{"compound": "triclinic ScAuO", "space_group": "P-1, No. 2", "method": "r2SCAN meta-GGA", "formation energy [eV per atom]": -2.3}
{"compound": "monoclinic MgCaO2", "space_group": "P2_1/c, No. 14", "method": "r2SCAN meta-GGA", "crystal density [g/cc]": 3.25, "formation energy with respect to competing phases [meV/atom]": 77, "cohesive energy Ec [eV per atom]": 5.39}
{"compound": "chalcopyrite ZnGeSb2(111) surface", "method": "r2SCAN meta-GGA", "remark": "may be polar", "E_surf [J m⁻²]": 0.6}
{"compound": "orthorhombic Ti6ZnN4", "space_group": "Cmcm, No. 63", "method": "r2SCAN meta-GGA", "volume per atom [Å³ per atom]": 11}